Calculated properties

PET-OMat-S (machine-learned potential) predicts that BaHg in Pm-3m ((001) in-plane biaxial strain of +2%) has a volume of 38.6 Å³ per atom.